reactant complex of the gas-phase ligand exchange Ni(Me-amd)2 + AlH3 → NiH(Me-amd) + AlH2(Me-amd), singlet; Me-amd: N,N'-dimethylacetamidinate by ωB97X-D3(BJ) (remark: spin-contaminated) => Ni–N distance (bond broken in the reaction) 1.94 Å, MBO of the Ni–N bond that breaks in the reaction 0.96, Al–H distance (bond broken in the reaction) 1.62 Å, MBO of the Al–H bond that breaks in the reaction 0.88, Ni-H internuclear distance for the bond formed in going from reactants to products 2.42 Å, Mayer bond order of the Ni–H bond formed in the reaction 0.06